Computed values

[MS2] hexagonal SrMgSi₄ [P6/mmm]: electronic density of states near the Fermi level (within about 0.4 eV) = 0.416 states/eV per atom
[hybrid DFT (HSE06)] orthorhombic MgPt₃ [Cmmm]: electronic density of states near the Fermi level (within about 0.4 eV) = 0.541 states/eV per atom
[r2SCAN+SOC] triclinic GaAl₂N₂As [P1], neutral N-site vacancy (next to 3 Al and 1 Ga), supercell of 24 atoms: electronic density of states near the Fermi level (within about 0.4 eV) = 0.125 states/eV per atom
[DFT (LDA)] cubic NiAu₇ [Fm3̄m], neutral native Au interstitial, supercell of 32 atoms (remark: doubtful: the average over energy may be far from the value at the Fermi level itself, and can even change the other way): electronic density of states near the Fermi level (within about 0.4 eV) = 0.473 states/eV per atom
[DFT-PBEsol] tetragonal Fe₂Pt₃Ni₃ [I4₁22], neutral Fe-on-Pt antisite defect (next to 4 Fe, 4 Ni and 4 Pt), supercell of 32 atoms: electronic density of states near the Fermi level (within about 0.4 eV) = 0.910 states/eV per atom, degree of spin polarisation around EF = -50.19 %, net μ_spin per cell = 39.66 μB, largest on-site spin moment = 3.081 μB
[r2SCAN+rVV10] trigonal NbWS₂Se₂ [P3m1], neutral Se-site vacancy (site 4 of 4), supercell of 48 atoms: electronic density of states near the Fermi level (within about 0.4 eV) = 0.293 states/eV per atom
[MS1] tetragonal Ta₄CrFe₃ [P4/mmm]: electronic density of states near the Fermi level (within about 0.4 eV) = 0.714 states/eV per atom, degree of spin polarisation around EF = 47.01 %, largest on-site spin moment = 1.452 μB
[hybrid DFT (HSE06)] tetragonal CrPt₂Pd [P4/mmm], Mn substituting for Cr, 1 of 8 replaced: electronic density of states near the Fermi level (within about 0.4 eV) = 0.668 states/eV per atom, degree of spin polarisation around EF = 40.89 %, largest on-site spin moment = 4.441 μB